Y₃AgO₆ (P1̄)
functional: r2SCAN+SOC
valence spin splitting: 0.00 meV
valence spin splitting coefficient α: 0.00 eV Å
conduction spin splitting: 0.00 meV
conduction spin splitting coefficient α: 0.00 eV Å

praseodymium(III) formate (Pr(HCO₂)₃) (R3m)
functional: r²SCAN
field gradient Vzz (H): 2.40 ×10²¹ V/m²
field gradient's asymmetry (H): 0.06
quadrupole coupling size (H): 0.166 MHz
highest NQR line (H): 0.127 MHz
field gradient Vzz (C): 4.46 ×10²¹ V/m²
field gradient's asymmetry (C): 0.60

Ta6RhAu (Pm-3)
functional: r²SCAN
interband ε2 (0.5 eV): 97
interband ε2 (0.75 eV): 62
interband ε2 (1 eV): 59
interband ε2 (1.25 eV): 48
interband ε2 (1.5 eV): 44
interband ε2 (2 eV): 35

MnNi4Ga (C2/m)
functional: r²SCAN
formation energy: -0.22 eV per atom

VPd₄Pt₃ (Immm)
functional: r²SCAN
volume: 14.8 Å³ per atom

Ba₆HgTe₃I₂ (C2/m)
functional: r2SCAN+rVV10
sizes of spin moments (with spin-orbit coupling, Hg): 0.40 μB

Mg₆GaBi (Amm2)
functional: r²SCAN
absorption of a small sphere in water (400 to 700 nm): 7.3 μm²/μm³
absorption of a small sphere in water (700 to 1350 nm): 1.9 μm²/μm³

Nb2Ru5AlSi2 (P4/mbm)
functional: r²SCAN
interband ε2 (3 eV): 24
interband ε2 (5 eV): 9.2

Ag₅SnSe₅ (C2/m)
functional: r²SCAN
mean Bader charge (Ag): 0.37 e
mean Bader charge (Sn): 1.24 e
mean Bader charge (Se): -0.62 e

LaRuIrSi₂ (I4̄m2)
functional: r²SCAN
electrons per atom (filled shells, Ir 5d): 8.0
band centre from the Fermi level (filled shells, Ir 5d): -3.52 eV
electrons per atom (filled shells, Si 3p): 2.7
band centre from the Fermi level (filled shells, Si 3p): -3.83 eV

LaCoGa₄ (Pmma)
functional: r²SCAN
reflectance (450 nm): 54 %
reflectance (550 nm): 58 %
reflectance (633 nm): 60 %
reflectance (650 nm): 60 %

PbHg₂TeO₆ (R3̄)
functional: r2SCAN shifted to the HSE06 gap
refractive index at long wavelengths: 2.33
electronic permittivity: 5.44
refractive index at 589 nm: 2.52
birefringence at long wavelengths: 0.183
birefringence at 589 nm: 0.237
onset of direct absorption at 1 per μm: 2.83 eV

BaCa₂Ag₂ (P2₁/m)
functional: r²SCAN
field gradient Vzz (Ba): 4.38 ×10²¹ V/m²
field gradient's asymmetry (Ba): 0.53
quadrupole coupling size (Ba): 25.0 MHz
highest NQR line (Ba): 13.1 MHz

Sc₂MgRh₄Ga (P4/mmm)
functional: r²SCAN
nearest neighbours (Rh–Ga): 2.68 Å
nearest neighbours (Sc–Rh): 2.68 Å
nearest neighbours (Mg–Rh): 2.72 Å

LaPdPt2Al2 (P-3m1)
functional: r²SCAN
reflectance (450 nm): 52 %
reflectance (550 nm): 63 %
reflectance (633 nm): 63 %
reflectance (650 nm): 63 %

lanthanum diselenide (LaSe₂) (I4/mmm)
functional: r2SCAN+rVV10
mean Bader charge (La): 1.83 e
mean Bader charge (Se): -0.92 e

TiRhIrPt (Pmmm)
functional: r²SCAN
absorption of a small sphere in water (400 to 700 nm): 5.7 μm²/μm³
absorption of a small sphere in water (700 to 1350 nm): 2.6 μm²/μm³

lanthanum pyrosilicate (La₂Si₂O₇) (C2/m)
functional: r²SCAN
electrons per atom (filled shells, O 2p): 5.0
band centre from the valence band top (filled shells, O 2p): -1.98 eV

BaCoTeO6 (C2)
functional: r2SCAN+U
bulk over shear modulus: 2.27
longitudinal sound speed: 5.53 km/s
transverse sound speed: 2.92 km/s
mean sound speed: 3.26 km/s
Debye temperature: 399 K
minimum lattice thermal conductivity: 1.1 W/(m K)

W₃MoTe₂Se₆ (P6̄m2)
functional: r2SCAN+SOC
valence spin splitting: 61 meV
valence spin splitting coefficient α: 0.80 eV Å
conduction spin splitting: 54 meV

SrFeSn₃ (I4mm)
functional: r²SCAN
interband ε2 (0.5 eV): 71
interband ε2 (0.75 eV): 42
interband ε2 (1 eV): 25
interband ε2 (1.25 eV): 23
interband ε2 (1.5 eV): 24
interband ε2 (2 eV): 24

C₁₀H₁₂CuN₆S₂ (P2₁/c)
functional: r2SCAN+rVV10 shifted to the HSE06 gap
onset of direct absorption at 1 per μm: 3.80 eV
calculated onset above band gap: 0.42 eV
onset of direct absorption at 10 per μm: 3.87 eV
direct absorption at 589 nm: 0.00 per μm
efficiency of an ideal solar cell 0.5 μm thick by direct absorption: 0.6 %

SrV13O18 (P1)
functional: r2SCAN+U
field gradient Vzz (Sr): 1.50 ×10²¹ V/m²
field gradient's asymmetry (Sr): 0.46
quadrupole coupling size (Sr): 11.1 MHz
highest NQR line (Sr): 1.81 MHz

SrLa2Ru (R3m)
functional: r²SCAN
states at the Fermi level: 0.50 per eV per atom

CoCr₂TiO₆ (R3)
functional: r2SCAN+U
bulk over shear modulus: 2.18
longitudinal sound speed: 8.27 km/s
transverse sound speed: 4.41 km/s
mean sound speed: 4.93 km/s
Debye temperature: 680 K
minimum lattice thermal conductivity: 2.0 W/(m K)

La₂CuIn₂ (C2/m)
functional: r²SCAN
interband ε2 (0.5 eV): 56
interband ε2 (0.75 eV): 40
interband ε2 (1 eV): 29
interband ε2 (1.25 eV): 24
interband ε2 (1.5 eV): 20
interband ε2 (2 eV): 19

SrNi2P2 (P4/nmm)
functional: r²SCAN
absorption of a small sphere in water (400 to 700 nm): 26 μm²/μm³
absorption of a small sphere in water (700 to 1350 nm): 7.9 μm²/μm³

Hf₂Fe₃Ir (R3̄m)
functional: r²SCAN
nearest neighbours (Fe–Fe): 2.49 Å
nearest neighbours (Fe–Ir): 2.56 Å
nearest neighbours (Hf–Ir): 2.93 Å

Sr₃Ga₂N₄ (Pnna)
functional: HSE
calculated least direct gap: 2.76 eV
calculated band gap with spin-orbit coupling: 2.76 eV

MnNiRh4Ga2 (P4/mmm)
functional: r²SCAN
states at the Fermi level per eV per atom of its element (Mn 3d): 0.14
states at the Fermi level per eV per atom of its element (Ni 3d): 0.82
states at the Fermi level per eV per atom of its element (Rh 4d): 0.24
states at the Fermi level per eV per atom of its element (Ga 4s): 0.014
states at the Fermi level per eV per atom of its element (Ga 4p): 0.092

PdPtZn (Pm)
functional: r²SCAN
remark: metallic, and in good metals electrons carry most of the heat
bulk over shear modulus: 3.01
longitudinal sound speed: 4.47 km/s
transverse sound speed: 2.14 km/s
mean sound speed: 2.41 km/s
Debye temperature: 295 K
minimum lattice thermal conductivity: 0.82 W/(m K)

Co9FeO20 (P-1)
functional: r2SCAN+U+rVV10
mean Bader charge (Co): 1.68 e
mean Bader charge (Fe): 1.97 e
mean Bader charge (O): -0.85 e